First-principles data

Calculations on the band of the rock of CH2 bonded to C and N (mixed with the rock of CH3 bonded to C; the lower in wavenumber of 2 such; 2 modes per cell) at the reacting site before the step O-H* + (O)2Hf(NEtMe)2* → (O)3Hf(NEtMe)* + HNEtMe (earlier: Hf(NEtMe)4 binds at O-H and loses NEtMe as HNEtMe, then the grafted group loses NEtMe as HNEtMe to another O-H) on a-SiO2 surface at a coverage of 4.1 OH/nm² (1.5 nm² supercell) with PBEsol (remark: not checked against measurements; one small patch, and a learned potential made the glass; rough, from few k-points) yield an infrared intensity per cell, sum of the two in-plane polarizations of 8.6 km/mol.